Computed values

Sr3Bi2 [R-3c]
functional: MACE-MPA-0 (machine-learned potential)
stiffness matrix element C44: 7.34 GPa
polycrystalline Poisson's ratio ν (Hill average): 0.389
v_L (polycrystal): 2.498 km s⁻¹
v_t (polycrystal): 1.063 km s⁻¹
Θ_D (elastic): 99.60 K

LaInPo2 [Amm2], Pb substituting for In, 1 in 6
functional: HSE06
remark: doubtful: it includes the strain energy of another functional's geometry
ΔE_sub: 0.74 eV

TiMn2Ga3, film, in (100) orientation,, about 8 Å thick ({110} on the underlying tetragonal axes)
functional: PBEsol
remark: doubtful
electron work function: 4.37 eV

Zr5BSn3 [P6_3/mcm], Bi substituting for Sn (Bi_{Sn}), 1 in 12
functional: PET-OMAD-S (machine-learned potential)
ΔE_sub: 0.40 eV

RbIF (101) surface [I4/mmm], 8.1 Å film
functional: HISS+SOC
theoretical band gap: 2.92 eV

Ag5Al2 [I4/mmm], (110) surface, 4.3 Å film
functional: PET-MAD-S 1.6 (machine-learned potential)
surface formation energy: 1.00 J/m²

Sr3MnN3 [P63/m], (0001) surface, 13.0 Å film
functional: HISS
total magnetic moment per atom: 0.17 μ_B/atom

A15 Mo3Si [Pm-3n], Rh substituting for Mo, 1 in 24
functional: WC
remark: doubtful: it includes the strain energy of another functional's geometry
ΔE_sub: 0.74 eV

MgC2 [P4_2/mnm], Hf substituting for Mg (Hf_{Mg}), 1 in 16
functional: HSE06
a: 3.932 Å
c-axis lattice parameter: 4.915 Å
⟨d_NN⟩ (dopant site, 2-fold coordination): 2.239 Å
relative change in mean atomic volume: -0.447 %

SrAu2ZnSn (100) surface [I-4m2], 4.4 Å film
functional: HISS
average DOS within approximately ±0.2 eV of the Fermi level: 0.605 states/eV per atom

Co2Pt2NiAl (110) surface [P4mm], 7.6 Å film
functional: LDA
remark: doubtful: it includes the strain energy of another functional's geometry
surface formation energy: 2.85 J/m²

MnAu2Al [P6_3/mmc], neutral vacant Al site (Va_{Al}), 32-atom cell, from the pure elements
functional: r2SCAN+rVV10
remark: doubtful
defect formation enthalpy ΔH_f: 1.60 eV